First-principles data

Calculations on a (1 0 0) slab of Ga₄AlAs₅ [I4̄] (film 18.2 angstroms in thickness) with PBEsol yield an E_vac − E_CBM of 3.57 eV.